First-principles data

With PET-OMAD-S (machine-learned potential), we obtain for NbTi$_{2}$Mo$_{5}$ [I4/mmm, #139] a Voigt–Reuss–Hill shear modulus of 46.77 GPa, an E$_{VRH}$ of 130.0 GPa, a single-crystal elastic constant C11 of 295.2 GPa, a single-crystal elastic constant C12 of 144.9 GPa, a single-crystal elastic constant C13 of 147.0 GPa and a single-crystal elastic constant C33 of 300.7 GPa.
Calculations on Ga$_{6}$AlAsSb$_{6}$ [Imm2, #44] with PET-OMAD-S (machine-learned potential) yield a Voigt–Reuss–Hill shear modulus of 27.90 GPa, an E$_{VRH}$ of 70.60 GPa, a Hill-averaged Poisson ratio of 0.265, an empirically predicted hardness H$_{V}$ of 4.212 GPa, a polycrystalline longitudinal sound velocity of 4.035 km s⁻¹ and a S-wave velocity of the polycrystalline material of 2.281 km s⁻¹.
With PET-OMAD-S (machine-learned potential), we obtain for HfNbC [R3m] a Voigt–Reuss–Hill shear modulus of 25.99 GPa, an E$_{VRH}$ of 73.90 GPa, a single-crystal elastic constant C11 of 258.3 GPa, a single-crystal elastic constant C12 of 100.3 GPa, a single-crystal elastic constant C13 of 110.5 GPa and a single-crystal elastic constant C33 of 255.0 GPa.
With PBEsol, we obtain for Bi$_{3}$O$_{4}$Br [P4/mmm, #123] a Voigt–Reuss–Hill shear modulus of 34.89 GPa, an E$_{VRH}$ of 89.29 GPa, a single-crystal elastic constant C11 of 148.2 GPa, a single-crystal elastic constant C12 of 83.56 GPa and a single-crystal elastic constant C13 of 32.69 GPa.
Calculations on SrAu$_{2}$Al [R-3m, #166] with PET-MAD-S 1.6 (machine-learned potential) yield a Voigt–Reuss–Hill shear modulus of 29.41 GPa, an E$_{VRH}$ of 76.67 GPa, a single-crystal elastic constant C11 of 122.6 GPa, a single-crystal elastic constant C12 of 52.84 GPa, a single-crystal elastic constant C13 of 39.24 GPa and a single-crystal elastic constant C33 of 88.34 GPa.
Calculations on Hg$_{3}$NBr$_{3}$ [Pm, #6] with AM05 yield a Voigt–Reuss–Hill shear modulus of 8.44 GPa, an E$_{VRH}$ of 22.89 GPa, a Hill-averaged Poisson ratio of 0.357, a polycrystalline longitudinal sound velocity of 2.200 km s⁻¹ and a S-wave velocity of the polycrystalline material of 1.038 km s⁻¹.
Calculations on Na$_{2}$CuNbS$_{4}$ [I-42m, #121] with PET-OMat-S (machine-learned potential) yield a Voigt–Reuss–Hill shear modulus of 6.90 GPa, an E$_{VRH}$ of 19.50 GPa, a single-crystal elastic constant C11 of 49.73 GPa, a single-crystal elastic constant C12 of 30.61 GPa, a single-crystal elastic constant C13 of 30.16 GPa and a single-crystal elastic constant C33 of 58.15 GPa.
With r2SCAN, we obtain for fluorite cadmium fluoride a Voigt–Reuss–Hill shear modulus of 35.18 GPa, an E$_{VRH}$ of 95.72 GPa, a single-crystal elastic constant C11 of 190.3 GPa, a single-crystal elastic constant C12 of 76.50 GPa, a single-crystal elastic constant C44 of 25.22 GPa and a highest phonon frequency at q = 0 for the cell used in the calculation of 407.4 1/cm. When CdF2 (Fm-3m) is measured, the shear modulus is 33 GPa, the C11 is 184 GPa (fluorite, single crystal, 295 K), the C12 is 66.74 GPa (fluorite, single crystal, 300 K, ultrasonic) and the C44 is 21.75 GPa (fluorite, single crystal, 300 K, ultrasonic).
Calculations on Tl$_{2}$PdHgBr$_{6}$ [C2/m, #12] with PBEsol yield a Voigt–Reuss–Hill shear modulus of 5.92 GPa, an E$_{VRH}$ of 15.65 GPa, a Hill-averaged Poisson ratio of 0.321, a polycrystalline longitudinal sound velocity of 1.881 km s⁻¹ and a S-wave velocity of the polycrystalline material of 0.965 km s⁻¹.
Calculations on ScHgZnAl [F-43m, #216] with PBEsol+SOC yield a Voigt–Reuss–Hill shear modulus of 10.83 GPa, an E$_{VRH}$ of 31.22 GPa, a single-crystal elastic constant C11 of 92.67 GPa, a single-crystal elastic constant C12 of 87.40 GPa, a single-crystal elastic constant C44 of 24.86 GPa and a Hill-averaged Poisson ratio of 0.442.
Calculations on Nb$_{2}$W$_{2}$CN [I-4m2, #119] with SevenNet-l3i5 (machine-learned potential) yield a Voigt–Reuss–Hill shear modulus of 72.36 GPa, an E$_{VRH}$ of 193.3 GPa, a single-crystal elastic constant C11 of 345.5 GPa, a single-crystal elastic constant C12 of 131.2 GPa, a single-crystal elastic constant C13 of 134.9 GPa and a single-crystal elastic constant C33 of 277.7 GPa.
With PET-OMat-S (machine-learned potential), we obtain for SrPdCd$_{4}$ [P-6m2, #187] a Voigt–Reuss–Hill shear modulus of 20.58 GPa, an E$_{VRH}$ of 54.43 GPa, a single-crystal elastic constant C11 of 72.58 GPa, a single-crystal elastic constant C12 of 37.13 GPa, a single-crystal elastic constant C13 of 37.46 GPa and a single-crystal elastic constant C33 of 92.39 GPa.
Calculations on CoPt$_{7}$Ge$_{2}$ [Cm, #8] with SevenNet-0 (machine-learned potential) yield a Voigt–Reuss–Hill shear modulus of 27.39 GPa, an E$_{VRH}$ of 77.21 GPa, a Hill-averaged Poisson ratio of 0.409, a polycrystalline longitudinal sound velocity of 3.334 km s⁻¹, a S-wave velocity of the polycrystalline material of 1.306 km s⁻¹ and a Debye temperature (elastic) of 174.1 K.
With PET-OMat-S (machine-learned potential), we obtain for Mn4Pd [I4/mmm] (remark: not the ground state) a Voigt–Reuss–Hill shear modulus of 90.14 GPa, an E$_{VRH}$ of 172.6 GPa, a Hill-averaged Poisson ratio of -0.042, a polycrystalline longitudinal sound velocity of 4.371 km s⁻¹, a S-wave velocity of the polycrystalline material of 3.153 km s⁻¹ and a Debye temperature (elastic) of 443.9 K.
With MACE-MPA-0 (machine-learned potential), we obtain for Sr2CaNi3Si6 [C2/m] a Voigt–Reuss–Hill shear modulus of 52.52 GPa, an E$_{VRH}$ of 130.4 GPa, a highest phonon frequency at q = 0 for the cell used in the calculation of 351.7 1/cm, a formation energy referenced to the R-3m phases of SrNiSi$_{2}$ and CaNiSi$_{2}$ of 6.146 meV atom⁻¹, a Hill-averaged Poisson ratio of 0.242 and a polycrystalline longitudinal sound velocity of 6.077 km s⁻¹.
Calculations on AlRuGa [Cmcm, #63] with PBEsol yield a Voigt–Reuss–Hill shear modulus of 116.4 GPa, an E$_{VRH}$ of 287.2 GPa, a Hill-averaged Poisson ratio of 0.234, a polycrystalline longitudinal sound velocity of 6.484 km s⁻¹, a S-wave velocity of the polycrystalline material of 3.820 km s⁻¹ and a Debye temperature (elastic) of 526.4 K.
Calculations on Sc2RuNi [P4/mmm] with PBEsol yield a Voigt–Reuss–Hill shear modulus of 63.62 GPa, an E$_{VRH}$ of 165.1 GPa, a single-crystal elastic constant C11 of 247.0 GPa, a single-crystal elastic constant C12 of 88.10 GPa, a single-crystal elastic constant C13 of 81.09 GPa and a single-crystal elastic constant C33 of 229.7 GPa.
Calculations on Na2CdZn3AlGaO8 [P1] with r2SCAN yield a Voigt–Reuss–Hill shear modulus of 37.19 GPa, an E$_{VRH}$ of 100.6 GPa, a Hill-averaged Poisson ratio of 0.352, a polycrystalline longitudinal sound velocity of 5.856 km s⁻¹ and a S-wave velocity of the polycrystalline material of 2.799 km s⁻¹.
With MACE-MPA-0 (machine-learned potential), we obtain for Rh3Pt6Zn2Cd [C2/m] a Voigt–Reuss–Hill shear modulus of 78.51 GPa, an E$_{VRH}$ of 210.0 GPa, a highest phonon frequency at q = 0 for the cell used in the calculation of 204.3 1/cm, a formation energy referenced to the Cmmm phases of RhPt$_{2}$Zn and RhPt$_{2}$Cd of 3.392 meV atom⁻¹, a Hill-averaged Poisson ratio of 0.338 and a polycrystalline longitudinal sound velocity of 4.506 km s⁻¹.
Calculations on In$_{4}$GaP$_{4}$As [I-4m2, #119] with PET-OMat-S (machine-learned potential) yield a Voigt–Reuss–Hill shear modulus of 32.43 GPa, an E$_{VRH}$ of 82.11 GPa, a single-crystal elastic constant C11 of 107.8 GPa, a single-crystal elastic constant C12 of 22.71 GPa, a single-crystal elastic constant C13 of 44.26 GPa and a single-crystal elastic constant C33 of 88.29 GPa.
With PET-OMAD-S (machine-learned potential), we obtain for AlB$_{2}$N$_{2}$P [I-4m2, #119] a Voigt–Reuss–Hill shear modulus of 161.1 GPa, an E$_{VRH}$ of 382.8 GPa, a single-crystal elastic constant C11 of 428.8 GPa, a single-crystal elastic constant C12 of 35.97 GPa, a single-crystal elastic constant C13 of 130.6 GPa and a single-crystal elastic constant C33 of 392.0 GPa.
With PET-OMat-S (machine-learned potential), we obtain for Pt6GaSb [Fm-3m] a Voigt–Reuss–Hill shear modulus of 43.91 GPa, an E$_{VRH}$ of 122.5 GPa, a single-crystal elastic constant C11 of 238.3 GPa, a single-crystal elastic constant C12 of 173.8 GPa, a single-crystal elastic constant C44 of 53.97 GPa and a Hill-averaged Poisson ratio of 0.395.
Calculations on Ag$_{2}$SiSe$_{3}$ [P2$_{1}$/c, #14] with SevenNet-0 (machine-learned potential) yield a Voigt–Reuss–Hill shear modulus of 9.56 GPa, an E$_{VRH}$ of 25.55 GPa, a Hill-averaged Poisson ratio of 0.336, a polycrystalline longitudinal sound velocity of 2.724 km s⁻¹, a S-wave velocity of the polycrystalline material of 1.355 km s⁻¹ and a Debye temperature (elastic) of 153.7 K.
Calculations on TiTaMoRh [F-43m] with PET-OMAD-S (machine-learned potential) yield a Voigt–Reuss–Hill shear modulus of 93.86 GPa, an E$_{VRH}$ of 244.6 GPa, a single-crystal elastic constant C11 of 355.0 GPa, a single-crystal elastic constant C12 of 133.1 GPa, a single-crystal elastic constant C44 of 83.91 GPa and a Hill-averaged Poisson ratio of 0.303.
With MACE-MPA-0 (machine-learned potential), we obtain for Mg$_{2}$Zn$_{2}$Se$_{3}$Te [Cm, #8] a Voigt–Reuss–Hill shear modulus of 17.51 GPa, an E$_{VRH}$ of 46.35 GPa, a highest phonon frequency at q = 0 for the cell used in the calculation of 285.8 1/cm, a formation energy referenced to the Cm phases of Zn$_{4}$Se$_{3}$Te and Mg$_{4}$Se$_{3}$Te of 36.30 meV atom⁻¹, a Hill-averaged Poisson ratio of 0.324 and a polycrystalline longitudinal sound velocity of 4.018 km s⁻¹.
With LDA, we obtain for ordered AlAs$_{0.25}$Sb$_{0.75}$ [Pmm2, #25] a Voigt–Reuss–Hill shear modulus of 34.43 GPa, an E$_{VRH}$ of 86.74 GPa, a Hill-averaged Poisson ratio of 0.260, an empirically predicted hardness H$_{V}$ of 5.200 GPa and a polycrystalline longitudinal sound velocity of 4.994 km s⁻¹.
Calculations on B$_{4}$PAsSb$_{2}$ [Pmm2, #25] with PBEsol yield a Voigt–Reuss–Hill shear modulus of 106.6 GPa, an E$_{VRH}$ of 249.3 GPa, a Hill-averaged Poisson ratio of 0.170, an empirically predicted hardness H$_{V}$ of 16.09 GPa and a polycrystalline longitudinal sound velocity of 7.031 km s⁻¹.
With PET-OMat-S (machine-learned potential), we obtain for MgNiZn [Imma, #74] a Voigt–Reuss–Hill shear modulus of 47.96 GPa, an E$_{VRH}$ of 122.8 GPa, a Hill-averaged Poisson ratio of 0.280, a polycrystalline longitudinal sound velocity of 5.283 km s⁻¹, a S-wave velocity of the polycrystalline material of 2.920 km s⁻¹ and a Debye temperature (elastic) of 396.3 K.
With PBEsol, we obtain for CrCdInF$_{6}$ [P312, #149] a Voigt–Reuss–Hill shear modulus of 10.09 GPa, an E$_{VRH}$ of 27.52 GPa, a single-crystal elastic constant C11 of 69.30 GPa, a single-crystal elastic constant C12 of 48.73 GPa, a single-crystal elastic constant C13 of 22.84 GPa and a single-crystal elastic constant C33 of 28.21 GPa.
Calculations on GaPO4 [C2221] with r2SCAN yield a Voigt–Reuss–Hill shear modulus of 24.66 GPa, an E$_{VRH}$ of 49.68 GPa, a Hill-averaged Poisson ratio of 0.007, a polycrystalline longitudinal sound velocity of 3.903 km s⁻¹ and a S-wave velocity of the polycrystalline material of 2.750 km s⁻¹.
Calculations on Cd$_{3}$BeS$_{3}$Te [P3m1, #156] with PET-OMAD-S (machine-learned potential) yield a Voigt–Reuss–Hill shear modulus of 10.12 GPa, an E$_{VRH}$ of 28.64 GPa, a single-crystal elastic constant C11 of 59.41 GPa, a single-crystal elastic constant C12 of 51.34 GPa, a single-crystal elastic constant C13 of 43.13 GPa and a single-crystal elastic constant C33 of 123.8 GPa.
Calculations on spinel ZnSc$_{2}$O$_{4}$ with rigid-ion Morse (force field) yield a Voigt–Reuss–Hill shear modulus of 75.79 GPa, an E$_{VRH}$ of 197.6 GPa, a single-crystal elastic constant C11 of 251.8 GPa, a single-crystal elastic constant C12 of 125.4 GPa, a single-crystal elastic constant C44 of 85.57 GPa and a Hill-averaged Poisson ratio of 0.303.